Simulation summary

r2SCAN+D3(BJ)-ATM run on GeH2Br2 (C2/c, No. 15) (remark: doubtful) finished: hole effective mass mh* harmonically averaged over directions = 2.391 m0
r2SCAN+rVV10 run on Bi2Se (P-3m1, No. 164) finished: computed band-gap energy = 0.00 eV
vdW-DF run on C5H5BO4 (P21/c), -2.4% biaxial strain in the (001) plane finished: CBM effective mass = 5.01 m0
HISS run on Co3Au3Sn2 (Pm), on the lattice of Co3Cu3Sn2 finished: density of states N(E) averaged over approximately EF ± 0.2 eV = 0.386 states/eV per atom
GGA-PBEsol run on YBO2Se (Cmc21, No. 36), uniaxial strain ∥ [010]: +1.2% finished: CBM effective mass = 1.96 m0
HSE run on Ga5InN6 (Pmm2, No. 25) finished: computed band-gap energy = 2.25 eV
GFN1-xTB (tight binding) run on Ga4NPAs2 (C2, No. 5) finished: volume = 20.4 Å^3/atom
MACE-MPA-0+D3(BJ) (machine-learned potential) run on Rb2O8IBr (I-4m2, No. 119) (remark: without LO-TO splitting) finished: highest Γ-point phonon frequency = 823 1/cm
r²SCAN run on Ir3RuCu2 (P4mm, No. 99) finished: density of states N(E) averaged over approximately EF ± 0.2 eV = 0.794 states/eV per atom
GGA-PBEsol run on TaNbPd (P4/nmm, No. 129), biaxially strained by -1.5% in the (001) plane finished: volume = 16.3 Å^3/atom
HSE run on MgScAg2 (P4/mmm), on the lattice of MgYAg2 finished: computed band-gap energy = 0.00 eV
GGA-PBEsol run on La3Au3AsP2H3 (R3) finished: volume = 17.4 Å^3/atom